{"formula": "Zn3S2Te", "sg": "P3m1", "case": "I substituting for S (site 1 of 2), 25% I", "xc": "OFR2", "remark": "doubtful: the moment doesn't fit the electron count, so bands are partly filled on this k-mesh", "net spin magnetic moment per cell [μB]": 0.859, "maximum local spin moment [μB]": 0.221}
{"formula": "LiScTi2O6", "sg": "Pmc21", "case": "Mg substituting for Li, 1 in 4", "xc": "r²SCAN", "net spin magnetic moment per cell [μB]": 1, "maximum local spin moment [μB]": 0.138}
{"formula": "molybdenum vanadium platinum selenide (MoVPt2Se8)", "sg": "P2", "case": "neutral Pt vacancy (Vac_Pt) (site 1 of 2), 24-atom cell", "xc": "rVV10", "net spin magnetic moment per cell [μB]": 0.000, "maximum local spin moment [μB]": 0.000}
{"formula": "orthorhombic MgGeN2", "sg": "Pna21", "case": "Cd replacing Ge (CdGe), 1 in 8", "xc": "GGA-PBEsol", "net spin magnetic moment per cell [μB]": 1.999, "maximum local spin moment [μB]": 0.300}
{"formula": "Cd1 Se2 Te2 Zn3", "sg": "Amm2", "case": "Bi replacing Te (BiTe) (next to 2 Cd and 2 Zn), 1 in 8", "xc": "LDA", "remark": "doubtful", "net spin magnetic moment per cell [μB]": 0.258, "maximum local spin moment [μB]": 0.102}
{"formula": "Cs4 S1 Se1", "sg": "R-3m", "case": "I replacing S (IS), 1 in 4", "xc": "r²SCAN", "remark": "doubtful: the moment doesn't fit the electron count, so bands are partly filled on this k-mesh", "net spin magnetic moment per cell [μB]": 0.750, "maximum local spin moment [μB]": 0.013}
{"formula": "lithium rhenium oxide (Li5ReO6)", "sg": "C2/m", "case": "Pb replacing Li (PbLi) (site 1 of 3), 1 in 20", "xc": "r²SCAN+rVV10", "net spin magnetic moment per cell [μB]": 1, "maximum local spin moment [μB]": 0.249}
{"formula": "sodalite-type Mg4P6N12S", "case": "Ag replacing Mg (AgMg), 25% Ag", "xc": "v2-sregTM", "net spin magnetic moment per cell [μB]": 0.973, "maximum local spin moment [μB]": 0.264}
{"formula": "As1 K1 Se2", "sg": "Cc", "case": "Cl replacing Se (ClSe) (site 2 of 4), 1 in 16", "xc": "PBEsol+D3(BJ)", "net spin magnetic moment per cell [μB]": 1, "maximum local spin moment [μB]": 0.165}
{"formula": "magnesium scandium hafnium oxide (MgSc2HfO6)", "sg": "R3", "case": "neutral Sc self-interstitial (Sc_i), 40-atom cell", "xc": "r²SCAN", "net spin magnetic moment per cell [μB]": 1, "maximum local spin moment [μB]": 0.119}
{"formula": "intermetallic FeCoNiAl", "sg": "F-43m", "case": "neutral Co vacancy (VCo), 32-atom cell", "xc": "rMS-RPBEl", "remark": "doubtful", "net spin magnetic moment per cell [μB]": 39.21}
{"formula": "Mo1 S3 Te1 W1", "sg": "R3m", "case": "Bi replacing Te (BiTe), 1 in 4", "xc": "HSE06+D3(BJ)", "remark": "doubtful", "net spin magnetic moment per cell [μB]": 0.000, "maximum local spin moment [μB]": 0.003}
{"formula": "O4 Sb1 Sc1", "sg": "C2/c", "case": "neutral Sb vacancy (VSb), 24-atom cell", "xc": "mTASK", "net spin magnetic moment per cell [μB]": 5, "maximum local spin moment [μB]": 1.227}
{"formula": "tetradymite-type Sb2SeTe2", "case": "Fe replacing Sb (FeSb), 1 in 14", "xc": "LDA", "net spin magnetic moment per cell [μB]": 4.967, "maximum local spin moment [μB]": 3.389}
{"formula": "Al2PN", "sg": "Cm", "case": "O substituting for P (site 1 of 2), 1 in 9", "xc": "GGA-PBEsol", "remark": "doubtful: the cell isn't fully relaxed", "net spin magnetic moment per cell [μB]": 0.710, "maximum local spin moment [μB]": 0.066}
{"formula": "iron oxide (Fe2O3)", "sg": "R-3c", "case": "Br replacing O (BrO), 1 in 24", "xc": "r²SCAN+rVV10", "remark": "doubtful: the cells may be in different spin or electronic states, so their differences needn't come from the stated change", "net spin magnetic moment per cell [μB]": 79}